Calculated properties

At the HSE06 level, a cadmium substitutional on scandium (Cd_Sc) in ScCuZrSe₄ (scandium copper zirconium selenide) [Imma] (1-in-4 replacement) shows a substitutional energy of 4.61 eV.
At the r²SCAN level, Cu₂MnSiS₄ [I4̄2m] shows an average volume per atom of 18.4 Å³/atom.
At the rVV10 level, a neutral hafnium antisite on the aluminum site (Hf_Al) in intermetallic HfFePtAl [F4̄3m] (32-atom supercell) shows a mean density of states in a window of roughly ±0.4 eV centred on EF of 0.481 states/eV per atom, a spin polarisation of the electronic states near the Fermi level of 40.64 %, a net spin magnetisation per cell of 8.938 Bohr magnetons and a maximum local spin moment of 1.285 Bohr magnetons.
According to r2SCAN+rVV10, a two-dimensional crystal of ZrSn₂PtSe₈ (zirconium tin platinum selenide) [C2] (2L) has a calculated direct band gap of 1.118 eV.
At the LDA level, CdGaNO(110) [Pca2₁] (slab thickness = 8.9 Å) (remark: doubtful: it includes the strain energy of another functional's geometry) shows a surface energy γ of 1.68 J m⁻².
According to r²SCAN, a chlorine substitutional on fluorine (Cl_F) (site 1 of 5) in NaHf₂VF₁₁ (sodium hafnium vanadium fluoride) [C2/m] (1-in-22 replacement) has a lattice constant a of 9.257 Å, a b-axis lattice constant of 6.704 Å, a c lattice constant of 7.896 Å, a doped-site bond distance d_avg, averaged over the 2 nearest neighbours of 2.563 Å and an atomic volume change ΔΩ/Ω0 of 0.492 %.
According to PET-OMAD-S (machine-learned potential), intermetallic Sc₂HfIr₂ [P3̄m1] has a bulk modulus of 141 GPa.
At the B1WC level, an iodine substitutional on chlorine (I_Cl) (site 2 of 2) in InClBr₂ [P1] (1-in-8 replacement) shows a calculated largest spacing between adjacent energy levels near the Fermi level of 3.494 eV and a calculated HOMO-LUMO energy gap ΔEHL of 3.494 eV.
At the TM level, MgPd₇As₂Te₂ [I4/mmm] shows a mean density of states in a window of roughly ±0.4 eV centred on EF of 0.412 states/eV per atom.
According to PBEsol, a (001) film of Ba2CuP2O8 (about 13 Å thick, with Se for the outermost O) has an ionization energy of 5.91 eV.
At the OFR2 level, intermetallic TiNi₃Zn₂ [P4/mmm] shows a calculated band-gap energy of 0.00 eV.
At the BEEF-vdW level, the (100) surface plane of MgLaIrGe₂ (magnesium lanthanum iridium germanide) [I4̄m2] (slab thickness = 8.3 Å) (remark: doubtful: it includes the strain energy of another functional's geometry) shows a surface energy γ of 1.21 J m⁻².
At the HSE06 level, the (010) surface plane of NaNiO₂ (sodium nickel oxide) [Pmmn] (slab thickness = 6.8 Å) (remark: doubtful: the run may have ended in a false, metastable or unconverged electronic or spin state) shows a calculated band-gap energy of 1.03 eV.
According to r²SCAN, a gold substitutional on cobalt (Au_Co) in intermetallic CoPd₂Al₃ [P4/mmm] (1-in-4 replacement) has a mean density of states in a window of roughly ±0.4 eV centred on EF of 0.314 states/eV per atom, a spin polarisation of the electronic states near the Fermi level of -13.83 % and a maximum local spin moment of 1.348 Bohr magnetons.
According to r²SCAN, a gold substitutional on hafnium (Au_Hf) in HfNi₂Si₂ (hafnium nickel silicide) [I4/mmm] (1-in-5 replacement) has a substitutional energy of 4.17 eV.
At the PBEsol level, a two-dimensional crystal of TeAsCl (remark: doubtful) shows an ionization energy of 6.87 eV.
At the PBEsol level, HfVO₄ (hafnium vanadium oxide) [P2₁/c] shows an E_form of -2.88 eV per atom.
At the r2SCAN+SOC level, a neutral tantalum antisite on the molybdenum site (Ta_Mo) (site 5 of 5) in intermetallic TaWMo₁₄ [P4/mmm] (32-atom supercell) shows a mean density of states in a window of roughly ±0.4 eV centred on EF of 0.505 states/eV per atom.
At the HSE06+D3 level, a neutral sulfur vacancy defect (Vac_S) (site 1 of 5) in Sn₂Pt₂S₅Se₃ [P3m1] (36-atom supercell) shows a calculated largest spacing between adjacent energy levels near the Fermi level of 1.106 eV and a calculated HOMO-LUMO energy gap ΔEHL of 1.106 eV.
At the mTASK level, Na2MnH6 [Fm-3m] shows a magnetization M of 0.33 μ_B/atom.
According to PBEsol, RbNdS₂ (rubidium neodymium sulfide) [R3̄m] has a lattice constant a of 4.142 Å, a c lattice constant of 22.62 Å, a density ρ of 4.355 g/cm³, a ⟨dNN⟩ of 2.935 Å and a smallest interatomic separation of 2.808 Å. Experimentally, it has a = 4.189, c = 22.89 Å (α-NaFeO2 type, X-ray diffraction).
At the HSE06 level, the (010) surface plane of FeAuSb₄ (iron gold antimonide) [P2₁/c] (slab thickness = 6.4 Å) shows a mean density of states in a window of roughly ±0.2 eV centred on EF of 0.184 states/eV per atom, a spin polarisation of the electronic states near the Fermi level of -31.99 % and a maximum local spin moment of 1.727 Bohr magnetons.
According to MACE-MPA-0 (machine-learned potential), ZnCdAs₈ (zinc cadmium arsenide) [P1̄] has an E_form of -0.02 eV per atom.
At the r²SCAN level, a neutral P vacancy (site 1 of 3) in In6P5As [Pmm2] (24-atom cell) shows a mean outward displacement of first-shell atoms from the defect site of -0.213 Å and a max. displacement of host atoms of 0.335 Å.
At the r²SCAN level, a neutral O interstitial in Co3NiAl4 [P4/mmm] (32-atom cell) shows a max. displacement of host atoms of 0.250 Å.
At the SOGGA level, Sc5Te3 [P63/mcm] shows a mean density of states in a window of roughly ±0.4 eV centred on EF of 0.840 states/eV per atom.
At the PBEsol level, W substituting for V (site 1 of 3) in V5Mo [P-3m1] (1 in 30) shows a mean density of states in a window of roughly ±0.4 eV centred on EF of 1.338 states/eV per atom.
At the SOGGA11 level, Rb₃Li₃Zn₂CdS₆ [F222] (remark: doubtful: it includes the strain energy of another functional's geometry) shows an E_form of -0.98 eV per atom.
At the PBEsol level, ScInAl₂N₄ (scandium indium aluminum nitride) [R3̄m] shows a polycrystalline shear modulus in the Voigt-Reuss-Hill approximation of 145.9 GPa, a Young's modulus E in the Hill approximation of 359.4 GPa, a c11 of 437.8 GPa and a c12 of 132.6 GPa.
According to HSE06, the (11-20) surface of BaCdOPo [P63mc] (6.7 Å film) has an ionization energy of 4.98 eV.
At the PBEsol level, the (110) surface of Sc2RhZn [P4/mmm] (4.6 Å film) shows a mean density of states in a window of roughly ±0.2 eV centred on EF of 0.808 states/eV per atom.
According to EV93, Gd substituting for La in fergusonite LaNbO4 [C2/c] (1 in 4) has a net spin magnetisation per cell of 7 Bohr magnetons and a maximum local spin moment of 6.758 Bohr magnetons.